Relaxed structures from a DFT study of Al(C2H5)2(acac) adsorbed on Al/Cu-terminated θ-CuAl2(101)

They can include metastable forms and reference structures, such as a clean host or a free molecule. Learned potentials proposed many of the starting structures, and made any amorphous part.

A slab (Al65C9Cu32H17O2), relaxed in rev-vdW-DF2 with the first 40 atoms held:
125
Lattice="14.366 0 0 -5.9777 13.0633 0 0 0 25" pbc="T T F"
Al 4.841 0.175 6
Al 9.481 1.808 6
Al -0.245 3.441 6
Al 4.395 5.074 6
Al 9.035 6.707 6
Al -0.691 8.339 6
Al 3.949 9.972 6
Al 8.589 11.605 6
Cu 0.677 1.055 6.348
Cu 5.317 2.688 6.348
Cu 9.958 4.321 6.348
Cu 0.232 5.954 6.348
Cu 4.872 7.587 6.348
Cu 9.512 9.22 6.348
Cu -0.214 10.852 6.348
Cu 4.426 12.485 6.348
Al 12.49 0.901 6.696
Al 2.764 2.534 6.696
Al 7.404 4.167 6.696
Al -2.322 5.8 6.696
Al 2.318 7.433 6.696
Al 6.958 9.066 6.696
Al -2.768 10.699 6.696
Al 1.872 12.332 6.696
Al 7.045 1.556 7.896
Al 11.685 3.189 7.896
Al 1.959 4.822 7.896
Al 6.599 6.455 7.896
Al -3.127 8.088 7.896
Al 1.513 9.721 7.896
Al 6.153 11.353 7.896
Al -3.573 12.986 7.896
Cu 4.492 1.402 8.244
Cu 9.132 3.035 8.244
Cu -0.594 4.668 8.244
Cu 4.046 6.301 8.244
Cu 8.686 7.934 8.244
Cu -1.04 9.567 8.244
Cu 3.6 11.2 8.244
Cu 8.24 12.833 8.244
Al 10.031 0.65 8.586
Al 0.308 2.27 8.589
Al 4.942 3.916 8.586
Al 9.593 5.54 8.586
Al -0.16 7.187 8.597
Al 4.506 8.809 8.587
Al 9.157 10.431 8.626
Al -0.571 12.088 8.577
Al 2.28 7.401 9.738
Al -2.75 10.674 9.732
Al 12.472 0.842 9.765
Al 2.739 2.508 9.755
Al 7.378 4.114 9.762
Al -2.351 5.772 9.816
Al 6.932 9.01 9.768
Al 1.85 12.283 9.752
Cu 3.636 0.124 10.14
Cu 8.263 1.728 10.146
Cu -1.45 3.365 10.13
Cu 3.159 5.007 10.13
Cu 7.817 6.628 10.144
Cu 2.742 9.897 10.139
Cu 7.384 11.52 10.148
Cu -1.857 8.256 10.252
Al 5.711 1.544 10.516
Al 10.362 3.107 10.468
Al 5.266 6.428 10.507
Al 9.915 8.046 10.522
Al 4.833 11.316 10.507
Al -4.911 12.997 10.485
Al 0.531 4.966 10.633
Al 0.183 9.65 10.597
Al 0.233 2.261 11.637
Al 9.49 5.426 11.577
Al -0.651 12.022 11.628
Al 9.948 0.564 11.665
Al 4.848 3.863 11.667
Al 4.449 8.751 11.655
Al 9.072 10.405 11.683
Cu 7.426 0.361 12.029
Cu 12.07 1.938 12.026
Cu 2.315 3.659 12.022
Cu 6.966 5.244 12.033
Cu 6.548 10.138 12.041
Cu -3.223 11.828 11.967
Cu -2.81 6.854 12.091
Al -0.193 7.213 12.146
Cu 1.958 8.549 12.052
Al 2.751 1.264 12.338
Al 11.944 4.396 12.305
Al 2.477 6.179 12.289
Al -2.756 9.458 12.319
Al 1.929 11.048 12.338
Al 7.393 2.859 12.362
Al 6.968 7.746 12.359
Al 6.512 12.627 12.359
C -2.355 7.515 13.986
O -2.365 9.02 14.018
H -0.434 11.501 14.006
H -0.829 5.957 14.226
C -0.944 7.051 14.261
H 9.972 7.367 14.736
H -1.791 12.39 14.701
H 10.96 5.905 14.964
C 10.982 7.004 14.983
C -0.98 11.683 14.958
H 1.303 5.995 15.189
C -0.096 7.654 15.224
H 2.034 7.62 15.366
Al -1.733 9.945 15.521
H 6.402 0.205 15.579
C 1.177 6.985 15.643
H 9.505 9.735 15.723
O -0.32 8.8 15.773
H -3.139 7.321 16.012
H -4.372 11.417 15.966
C -0.012 12.328 15.96
H 0.827 11.656 16.201
C -4.439 10.434 16.464
H 1.182 6.892 16.74
H -0.518 12.568 16.909
C -3.063 9.961 16.976
H 9.183 10.535 17.271
H -3.167 8.989 17.489
H -2.707 10.66 17.755

A slab (Al65C9Cu32H17O2), relaxed in rev-vdW-DF2 with the first 40 atoms held:
125
Lattice="14.366 0 0 -5.9777 13.0633 0 0 0 25" pbc="T T F"
Al 4.841 0.175 6
Al 9.481 1.808 6
Al -0.245 3.441 6
Al 4.395 5.074 6
Al 9.035 6.707 6
Al -0.691 8.339 6
Al 3.949 9.972 6
Al 8.589 11.605 6
Cu 0.677 1.055 6.348
Cu 5.317 2.688 6.348
Cu 9.958 4.321 6.348
Cu 0.232 5.954 6.348
Cu 4.872 7.587 6.348
Cu 9.512 9.22 6.348
Cu -0.214 10.852 6.348
Cu 4.426 12.485 6.348
Al 12.49 0.901 6.696
Al 2.764 2.534 6.696
Al 7.404 4.167 6.696
Al -2.322 5.8 6.696
Al 2.318 7.433 6.696
Al 6.958 9.066 6.696
Al -2.768 10.699 6.696
Al 1.872 12.332 6.696
Al 7.045 1.556 7.896
Al 11.685 3.189 7.896
Al 1.959 4.822 7.896
Al 6.599 6.455 7.896
Al -3.127 8.088 7.896
Al 1.513 9.721 7.896
Al 6.153 11.353 7.896
Al -3.573 12.986 7.896
Cu 4.492 1.402 8.244
Cu 9.132 3.035 8.244
Cu -0.594 4.668 8.244
Cu 4.046 6.301 8.244
Cu 8.686 7.934 8.244
Cu -1.04 9.567 8.244
Cu 3.6 11.2 8.244
Cu 8.24 12.833 8.244
Al 10.037 0.649 8.58
Al 0.325 2.287 8.604
Al 4.929 3.919 8.6
Al 9.569 5.534 8.591
Al -0.137 7.174 8.582
Al 4.528 8.829 8.578
Al 9.133 10.446 8.588
Al -0.584 12.065 8.588
Al 12.474 0.864 9.725
Al 7.38 4.123 9.749
Al -2.367 5.735 9.718
Al 2.309 7.43 9.698
Al -2.8 10.637 9.743
Al 2.743 2.478 9.804
Al 6.947 9.017 9.771
Al 1.856 12.293 9.759
Cu 3.613 0.062 10.094
Cu 8.275 1.726 10.129
Cu -1.908 8.265 10.13
Cu 2.748 9.912 10.13
Cu 7.837 6.627 10.152
Cu 7.382 11.535 10.15
Cu -1.393 3.365 10.253
Cu 3.203 5.04 10.271
Al 5.73 1.496 10.502
Al 10.367 3.204 10.513
Al 0.714 4.689 10.506
Al 5.298 6.463 10.521
Al 9.919 8.025 10.505
Al 0.167 9.758 10.493
Al 4.828 11.312 10.517
Al -4.967 13.053 10.599
Al -0.19 7.138 11.509
Al 5.026 3.853 11.556
Al 9.063 10.36 11.623
Al 9.925 0.566 11.653
Al 9.599 5.466 11.707
Al 4.396 8.742 11.71
Al -0.681 12.043 11.694
Cu 7.42 0.362 12.036
Cu 11.979 1.96 11.964
Al 0.189 2.226 12.027
Cu -2.713 6.845 11.991
Cu 1.868 8.584 11.974
Cu 6.528 10.145 12.04
Cu -3.201 11.727 12.011
Cu 2.547 3.536 12.128
Cu 7.058 5.261 12.051
Al 2.932 1.112 12.265
Al 7.537 2.874 12.334
Al 2.262 6.253 12.348
Al -2.793 9.352 12.329
Al 6.512 12.658 12.326
Al -1.649 4.692 12.412
Al 6.975 7.764 12.358
Al 1.891 11.049 12.357
O -0.59 4.426 13.924
H -0.651 8.01 13.925
C 0.104 3.117 14.008
O 1.85 5.66 14.075
C 1.537 3.27 14.3
C 2.392 4.355 14.255
H 4.446 5.026 14.397
H 12.702 2.094 14.716
H 2 2.349 14.671
C 3.737 4.366 14.921
C -0.556 7.589 14.941
H -0.15 1.228 15.038
C -0.613 2.228 15.013
H 4.169 3.356 14.961
Al 0.197 5.763 15.013
H -1.594 7.548 15.322
H 1.31 8.655 15.392
C 0.29 8.55 15.797
H -0.146 9.563 15.833
H -0.584 2.651 16.031
H 3.627 4.748 15.952
H 0.386 8.201 16.837
H 0.938 4.1 16.91
C 0.499 5.111 16.855
H -1.567 4.496 17.311
H 1.258 5.775 17.31
C -0.785 5.165 17.706
H -1.218 6.178 17.723
H -0.612 4.872 18.754

A slab (Al65C9Cu32H17O2), relaxed in rev-vdW-DF2 with the first 40 atoms held:
125
Lattice="14.366 0 0 -5.9777 13.0633 0 0 0 25" pbc="T T F"
Al 4.841 0.175 6
Al 9.481 1.808 6
Al -0.245 3.441 6
Al 4.395 5.074 6
Al 9.035 6.707 6
Al -0.691 8.339 6
Al 3.949 9.972 6
Al 8.589 11.605 6
Cu 0.677 1.055 6.348
Cu 5.317 2.688 6.348
Cu 9.958 4.321 6.348
Cu 0.232 5.954 6.348
Cu 4.872 7.587 6.348
Cu 9.512 9.22 6.348
Cu -0.214 10.852 6.348
Cu 4.426 12.485 6.348
Al 12.49 0.901 6.696
Al 2.764 2.534 6.696
Al 7.404 4.167 6.696
Al -2.322 5.8 6.696
Al 2.318 7.433 6.696
Al 6.958 9.066 6.696
Al -2.768 10.699 6.696
Al 1.872 12.332 6.696
Al 7.045 1.556 7.896
Al 11.685 3.189 7.896
Al 1.959 4.822 7.896
Al 6.599 6.455 7.896
Al -3.127 8.088 7.896
Al 1.513 9.721 7.896
Al 6.153 11.353 7.896
Al -3.573 12.986 7.896
Cu 4.492 1.402 8.244
Cu 9.132 3.035 8.244
Cu -0.594 4.668 8.244
Cu 4.046 6.301 8.244
Cu 8.686 7.934 8.244
Cu -1.04 9.567 8.244
Cu 3.6 11.2 8.244
Cu 8.24 12.833 8.244
Al 10.034 0.637 8.589
Al 0.303 2.283 8.586
Al 4.954 3.907 8.586
Al 9.566 5.554 8.596
Al -0.134 7.176 8.587
Al 4.517 8.798 8.626
Al 9.155 10.455 8.577
Al -0.587 12.081 8.586
Al -2.36 5.768 9.738
Al 6.976 9.04 9.732
Al 12.465 0.875 9.755
Al 2.738 2.481 9.762
Al 7.375 4.139 9.816
Al 2.292 7.377 9.768
Al -2.79 10.649 9.753
Al 1.854 12.273 9.765
Cu 3.623 0.095 10.146
Cu 8.277 1.732 10.13
Cu -1.48 3.373 10.129
Cu 3.177 4.995 10.144
Cu -1.897 8.264 10.139
Cu 2.744 9.887 10.148
Cu 7.384 11.554 10.14
Cu 7.869 6.623 10.252
Al 5.723 1.474 10.468
Al 0.626 4.795 10.507
Al 5.275 6.412 10.522
Al 0.193 9.683 10.507
Al 4.815 11.364 10.485
Al -4.907 12.975 10.516
Al 10.258 3.333 10.632
Al 9.909 8.016 10.596
Al 9.959 0.628 11.637
Al 4.851 3.793 11.578
Al 9.075 10.388 11.627
Al 0.208 2.23 11.667
Al -0.191 7.118 11.655
Al 4.432 8.772 11.683
Al -0.669 11.994 11.665
Cu 7.431 0.306 12.026
Cu 12.041 2.026 12.022
Cu 2.326 3.611 12.033
Cu 1.908 8.505 12.042
Cu 6.502 10.194 11.967
Cu -3.192 11.791 12.03
Cu 6.918 5.222 12.092
Al 9.534 5.58 12.143
Cu -2.681 6.915 12.051
Al 7.306 2.763 12.305
Al 12.205 4.546 12.288
Al 6.969 7.825 12.321
Al -2.715 9.414 12.339
Al 6.5 12.694 12.338
Al 2.752 1.226 12.362
Al 2.329 6.113 12.359
Al 1.872 10.994 12.359
C 7.376 5.883 13.987
O 7.361 7.388 14.021
H 9.267 9.904 14.009
H 8.904 4.329 14.23
C 8.788 5.423 14.261
H 5.338 5.726 14.735
H 7.9 10.764 14.72
H 6.332 4.268 14.964
C 6.349 5.367 14.982
C 8.722 10.066 14.965
H 11.04 4.371 15.182
C 9.642 6.032 15.214
H -2.593 5.997 15.349
Al 7.998 8.314 15.521
C 10.916 5.364 15.632
H -4.261 11.666 15.598
O 9.424 7.183 15.755
H 4.873 8.063 15.774
H 6.592 5.685 16.013
H 5.343 9.75 16.022
C -4.679 10.714 15.97
H -3.828 10.053 16.198
C 5.299 8.762 16.513
H 10.925 5.276 16.729
H 9.182 10.934 16.925
C 6.69 8.304 16.996
H 4.569 8.847 17.334
H 6.608 7.328 17.504
H 7.051 9.003 17.773

A slab (Al65C9Cu32H17O2), relaxed in rev-vdW-DF2 with the first 40 atoms held:
125
Lattice="14.366 0 0 -5.9777 13.0633 0 0 0 25" pbc="T T F"
Al 4.841 0.175 6
Al 9.481 1.808 6
Al -0.245 3.441 6
Al 4.395 5.074 6
Al 9.035 6.707 6
Al -0.691 8.339 6
Al 3.949 9.972 6
Al 8.589 11.605 6
Cu 0.677 1.055 6.348
Cu 5.317 2.688 6.348
Cu 9.958 4.321 6.348
Cu 0.232 5.954 6.348
Cu 4.872 7.587 6.348
Cu 9.512 9.22 6.348
Cu -0.214 10.852 6.348
Cu 4.426 12.485 6.348
Al 12.49 0.901 6.696
Al 2.764 2.534 6.696
Al 7.404 4.167 6.696
Al -2.322 5.8 6.696
Al 2.318 7.433 6.696
Al 6.958 9.066 6.696
Al -2.768 10.699 6.696
Al 1.872 12.332 6.696
Al 7.045 1.556 7.896
Al 11.685 3.189 7.896
Al 1.959 4.822 7.896
Al 6.599 6.455 7.896
Al -3.127 8.088 7.896
Al 1.513 9.721 7.896
Al 6.153 11.353 7.896
Al -3.573 12.986 7.896
Cu 4.492 1.402 8.244
Cu 9.132 3.035 8.244
Cu -0.594 4.668 8.244
Cu 4.046 6.301 8.244
Cu 8.686 7.934 8.244
Cu -1.04 9.567 8.244
Cu 3.6 11.2 8.244
Cu 8.24 12.833 8.244
Al 10.047 0.634 8.585
Al 0.315 2.283 8.583
Al 4.968 3.918 8.608
Al 9.579 5.554 8.587
Al -0.162 7.164 8.594
Al 4.509 8.809 8.588
Al 9.163 10.457 8.575
Al -0.591 12.076 8.587
Al 2.751 2.49 9.737
Al 2.265 7.388 9.714
Al 6.96 9.039 9.723
Al 1.847 12.277 9.749
Al 12.48 0.851 9.766
Al 7.395 4.13 9.817
Al -2.349 5.749 9.757
Al -2.785 10.642 9.771
Cu 3.63 0.092 10.149
Cu 8.286 1.705 10.115
Cu -1.44 3.36 10.139
Cu 2.73 9.907 10.13
Cu 7.394 11.529 10.139
Cu 3.211 5.03 10.218
Cu 7.832 6.66 10.236
Cu -1.894 8.255 10.154
Al 5.74 1.477 10.495
Al 10.379 3.134 10.511
Al 0.651 4.834 10.541
Al 5.33 6.377 10.485
Al 9.928 8.077 10.521
Al 0.181 9.677 10.504
Al 4.832 11.351 10.495
Al -4.9 12.953 10.521
Al 4.419 8.769 11.537
Al 0.249 2.23 11.65
Al 4.913 3.78 11.633
Al 9.603 5.479 11.58
Al 9.968 0.585 11.675
Al -0.14 7.104 11.696
Al 9.057 10.374 11.692
Al -0.662 11.995 11.652
Cu 7.446 0.308 12.029
Cu 12.091 1.975 12.036
Cu 2.359 3.617 11.989
Cu -2.694 6.88 12.046
Cu 1.896 8.505 11.985
Cu 6.54 10.14 11.98
Cu -3.191 11.776 12.043
Cu 7.079 5.222 12.141
Al 2.767 1.222 12.334
Al 7.468 2.777 12.289
Al 12.122 4.49 12.342
Al 1.847 10.991 12.339
Al -2.757 9.387 12.352
Al 6.53 12.642 12.352
Al 2.902 6.343 12.455
Al 6.796 7.766 12.454
H 4.134 9.871 13.854
C 6.731 5.784 14.104
O 3.757 6.261 14.136
O 6.297 7.216 14.137
C 5.663 4.864 14.528
H 2.45 3.95 14.598
C 4.318 5.026 14.551
H 8.785 6.318 14.594
H 6.027 3.906 14.913
C 4.173 9.492 14.891
H 8.35 4.639 14.983
C 7.976 5.674 14.973
Al 4.747 7.608 15.102
C 3.347 4.117 15.22
H 3.129 9.556 15.255
H 6.112 10.424 15.329
H 3.801 3.14 15.436
C 5.08 10.422 15.718
H 4.729 11.468 15.698
H 7.752 5.979 16.011
H 3.005 4.57 16.168
H 5.13 10.115 16.774
C 4.846 7.061 16.998
H 5.091 5.994 17.124
H 2.686 6.858 17.376
H 5.696 7.605 17.454
H 3.319 8.47 17.725
C 3.56 7.397 17.779
H 3.633 7.137 18.847
